DFT results

Cu3Se2TaTe2 (space group Cmm2) / HSE / computed bandgap energy 1.96 eV
N2ScTi (space group R-3m) / GGA-PBEsol / computed bandgap energy 0.00 eV
LaN3O3SrTa2 (space group P1) / HSE / computed bandgap energy 2.04 eV
Gd6O12W (space group R-3) / HSE / computed bandgap energy 4.56 eV